First-principles data

When the (110) surface of Al2GeTe (I-42d) (19.0 Å film) is calculated with MS-PBEl, the theoretical minimum direct band gap is 1.072 eV.